1. MoIr₂Co [Amm2], neutral V_{Ir} (site 2 of 3), 32-atom host supercell: HSE06 DOS near EF (about ±0.4 eV) 0.428 states/eV per atom, spin polarisation near the Fermi level 13.24 %, maximum atom-resolved spin moment 2.004 μB
2. BeZnSe2 [Pmc21]: LDA (remark: doubtful: it includes the strain energy of another functional's geometry) ΔEf -0.71 eV per atom
3. NbFeIrNi [Pmmm], Pt_{Ni}, sublattice concentration 1/8: r2SCAN DOS near EF (about ±0.4 eV) 0.473 states/eV per atom, spin polarisation near the Fermi level -41.11 %, net magnetic moment of the simulation cell (spin only) 14.79 μB, maximum atom-resolved spin moment 2.566 μB
4. Ga₈TeSe₃S₄ [P1], P_{Se} (site 2 of 3), sublattice concentration 1/6: rVV10 energy of substitution 1.26 eV
5. SrRhZn, (100) surface slab, ≈9-Å-thick layer with the outermost Rh substituted by Cu, indices in the ordered crystal's lattice basis: r2SCAN work function Φ 3.04 eV
6. SnHg₃S₄ [I4̄2m], In_{Sn}, sublattice concentration 1/4: PET-OMAD-S (machine-learned potential) energy of substitution -0.74 eV
7. Ca3GeN3 [R-3]: r2SCAN calculated largest eigenvalue gap in the neighborhood of the Fermi level 0.790 eV, calculated energy gap between occupied and unoccupied states 0.790 eV
8. TiW2Al5 [P4/mmm], neutral Al-on-W antisite (next to 12 Al), 32-atom cell, from the pure elements: LDA (remark: doubtful: it includes the strain energy of another functional's geometry) E_form 0.24 eV
9. Co₂PtNi₂Al₅, (101) surface slab, thickness ≈ 8 Å, indices referred to the ordered cell: HSE06 DOS near EF (about ±0.2 eV) 0.236 states/eV per atom, spin polarisation near the Fermi level 6.99 %, maximum atom-resolved spin moment 1.804 μB
10. Na₃SbCo₂O₆(010) surface [C2/m], 4.5 Å thick layer: r2SCAN+rVV10 maximum atom-resolved spin moment 2.472 μB
11. CaFe₄Sb₁₂ [Im3̄], Pb_{Sb}, sublattice concentration 1/24: PBEsol DOS near EF (about ±0.4 eV) 0.718 states/eV per atom, spin polarisation near the Fermi level -43.56 %, net magnetic moment of the simulation cell (spin only) 4.471 μB, maximum atom-resolved spin moment 0.705 μB
12. Ag₄InBi [F4̄3m], Sn_{In}, sublattice concentration 1/4: PET-MAD-S 1.6 (machine-learned potential) energy of substitution 0.24 eV
13. Mn₅FeGe₃ [P6₃/mcm], neutral V_{Ge}, 36-atom supercell, elemental reference states: optB86b-vdW (remark: doubtful: it includes the strain energy of another functional's geometry) E_form 1.77 eV
14. Pt₃Sn₂(001) surface [Pnma], 8.8 Å thick layer: LDA (remark: doubtful: it includes the strain energy of another functional's geometry) E_surf 1.24 J m⁻²
15. ZnInNO [Pmc2₁]: AM05 calculated energy gap between occupied and unoccupied states 0.000 eV
16. VPt₁₄Ni [P4/mmm], neutral Hᵢ, 32-atom supercell, elemental reference states: MACE-MPA-0 (machine-learned potential) E_form 0.37 eV